1. Cu in Fm-3m, (001) surface, 10.7 Å film: DFT-LDA (remark: doubtful: it includes the strain energy of another functional's geometry) surface energy 2.0 J/m2; vs expt.: Cu (Fm-3m): mean surface energy = 1.72 J/m² (polycrystal)
2. cubic cadmium(II) telluride: GGA-PBEsol shear modulus (Hill average) 13.89 GPa, Young's modulus (Hill average) 37.46 GPa, elastic constant C11 52.24 GPa, elastic constant C12 35.55 GPa, elastic constant C44 19.55 GPa, Poisson's ratio (Hill average) 0.348; vs expt.: shear modulus = 14.2 GPa, Young's modulus = 38 GPa (polycrystal, 298 K), C11 = 53.3 GPa (zinc blende), C12 = 36.5 GPa (zinc blende), C44 = 20.4 GPa (cubic), Poisson's ratio = 0.41 (zincblende)
3. Pd (palladium), (001) slab, about 10 Å thick, with Co for the outermost Pd: GGA-PBE density of states within about 0.2 eV of the Fermi level 1.238 states/eV per atom, spin polarisation near the Fermi level -71.55 %, largest spin moment on one atom 2.101 μB
4. YInSc2Al2N6 in C2, No. 5: GGA-PBE volume 11 Å³/atom